DFT results

With HSE06 (partly with r2SCAN force constants) + T-matrix and Boltzmann transport, we obtain for Fe on Si's site in beta-Si3N4 (space group P63/m) (charge -1, 5 unpaired electrons, no free-carrier scattering, 1e20 defects/cm³, averaged over directions) (remark: the same calculation in r2SCAN missed its lab check on dopants that give free carriers; leaves out scattering by the defect's spin or reorientation; this method makes the pure crystal's conductivity far too high) a phonon thermal conductivity at room temperature with the defect's mass mismatch but unchanged force constants of 150 W/(m·K).
Calculations on P replacing Ga in zinc blende GaSb (space group F4̄3m) (uncharged) with r2SCAN + T-matrix and Boltzmann transport (remark: this method missed its lab check; rough, as its electronic state depends on the k-points) yield a lattice contribution to the thermal conductivity at room temperature with 1 × 10¹⁷ defects per cm³ of 35.7 W/(m·K), a κL at room temperature with 1 × 10¹⁸ defects/cm³ of 32.3 W/(m·K), a kL (300 K, defect conc. 1e19 cm⁻³) of 22.8 W/(m·K), a lattice thermal conductivity κL (300 K, 1e20 defects/cm³) of 12.0 W/(m·K) and a κL at room temperature with 1 × 10²¹ defects/cm³ of 3.99 W/(m·K).
Calculations on Mg replacing C in 4H-CSi (4H, C(k) site, q = +4, off-center Mg (vacancy-interstitial-like), no phonon-carrier scattering, n_def = 1×10²⁰ cm⁻³, orientational average) with PBEsol (partly with r2SCAN force constants) + T-matrix and Boltzmann transport (remark: the same calculation in r2SCAN missed its lab check on dopants that give free carriers; from a small supercell, whose images affect the defect strongly; rough, as an atom is too loosely held to be harmonic) yield a phonon thermal conductivity at room temperature with the defect's mass mismatch but unchanged force constants of 386 W/(m·K).
With r2SCAN + T-matrix and Boltzmann transport, we obtain for La replacing In in bixbyite In₂O₃ (space group Ia3̄) (In site with C2 symmetry, neutral charge state, defect concentration 1 × 10²⁰ cm⁻³) (remark: this method missed its lab check) a κ_lat at room temperature with boundary scattering (L = 20 nm) of 3.51 W/(m·K), a κ_lat at room temperature with boundary scattering (L = 100 nm) of 5.62 W/(m·K) and a κ_lat at room temperature with boundary scattering (L = 1000 nm) of 9.34 W/(m·K).
Calculations on As replacing O in wurtzite OZn (space group P6₃mc) (charge q = 0, spin moment 1 μB, n_def = 1×10²⁰ cm⁻³, orientationally averaged) with HSE06 (partly with r2SCAN force constants) + T-matrix and Boltzmann transport (remark: the same calculation in r2SCAN missed its lab check; leaves out scattering by the defect's spin or reorientation) yield a κ_lat at room temperature with boundary scattering (L = 20 nm) of 8.22 W/(m·K), a κ_lat at room temperature with boundary scattering (L = 100 nm) of 13.2 W/(m·K) and a κ_lat at room temperature with boundary scattering (L = 1000 nm) of 18.2 W/(m·K).
Calculations on substitutional Y in diamond (C) (neutral charge state with 1 unpaired electron) with PBEsol (partly with r2SCAN force constants) + T-matrix and Boltzmann transport (remark: the same calculation in r2SCAN missed its lab check; leaves out scattering by the defect's spin or reorientation; rough, as it's largely extrapolated to long waves; from a small supercell, whose images affect the defect strongly; rough, as an atom is too loosely held to be harmonic; rough, as its distortion may be an artifact of one k-point) yield a κL at room temperature with 1 × 10²¹ defects/cm³ of 56.0 W/(m·K).
Calculations on vanadium replacing Hf in monoclinic HfO₂ (+1 charge state, 1 × 10²⁰ defects per cm³, excluding scattering by free carriers, isotropic average) with HSE06 (partly with r2SCAN force constants) + T-matrix and Boltzmann transport (remark: the same calculation in r2SCAN missed its lab check on dopants that give free carriers; the host's anharmonic force constants fit less well than usual) yield a phonon thermal conductivity at room temperature with the defect's mass mismatch but unchanged force constants of 12.4 W/(m·K).
Calculations on Sc replacing Sn in tetragonal rutile O₂Sn (-1 charge state, 1 × 10²⁰ defects per cm³, excluding scattering by free carriers, isotropic average) with r2SCAN + T-matrix and Boltzmann transport (remark: this method missed its lab check on dopants that give free carriers; the defect's scattering is probably a little low) yield a κ_lat at room temperature with boundary scattering (L = 20 nm) of 11.2 W/(m·K), a κ_lat at room temperature with boundary scattering (L = 100 nm) of 21.2 W/(m·K) and a κ_lat at room temperature with boundary scattering (L = 1000 nm) of 33.4 W/(m·K).